Computed values

At the r2SCAN+rVV10 level, Rh on Cd's site in zinc-blende CdTe (F-43m) shows a shortest Rh–Te separation, defect charge +2 of 2.58 Å, a rhodium displacement from the lattice site in the +2 charge state of 0.01 Å, a shortest Rh–Te separation, defect charge 0 of 2.66 Å, a rhodium displacement from the lattice site in the 0 charge state of 0.08 Å, a shortest Rh–Te separation, defect charge -1 of 2.63 Å and a rhodium displacement from the lattice site in the -1 charge state of 0.18 Å.